Simulation summary

Task: estimate the PBEsol result for CdPt<sub>5</sub> (Cmmm, #65).
Answer: Θ<sub>D</sub> (elastic) 259.2 K

Q: What does PET-MAD-S 1.6 (machine-learned potential) give for AuNaH<sub>2</sub> (R-3m, #166)?
A: The incompressibility is 25 GPa.

Task: estimate the r²SCAN result for V6PtIn (Pm-3).
Answer: E<sub>form</sub> -0.2 eV atom⁻¹

Q: What does AM05 give for Mo<sub>2</sub>W<sub>3</sub>Nb<sub>4</sub> (P-3m1, #164)?
A: The average DOS within approximately ±0.2 eV of the Fermi level is 0.522 states/eV per atom.

Task: estimate the HSE06 result for WSr<sub>2</sub>CO<sub>6</sub> (P-1, #2).
Answer: E<sub>form</sub> -1.6 eV atom⁻¹

Q: What does PBEsol give for AlZnMg<sub>2</sub> (P6<sub>3</sub>/mmc, #194)?
A: The E<sub>form</sub> is 0.0 eV atom⁻¹.

Q: What does LDA give for AlCa<sub>3</sub>O (Pm-3m, #221) (under uniaxial strain of +1% in the [110] direction)?
A: The average DOS within approximately ±0.2 eV of the Fermi level is 0.736 states/eV per atom.

Q: What does PBEsol give for Pb<sub>3</sub>GeS<sub>4</sub> (Amm2, #38)?
A: The atomic volume is 24 Å3/atom.